- one adsorbed Ru atom on the bare (110) surface of InAs: r2SCAN+rVV10 (remark: the adatom is metastable, as it's lower once it enters or rearranges the surface; functionals disagree on its spin) distance to the nearest As atom (at its lowest site) 2.27 Å, height above the clean surface's outermost atom (at its lowest site) 1.00 Å, Bader charge (at its lowest site) -0.15 e, magnitude of its Hirshfeld spin moment (at its lowest site) 1.66 μB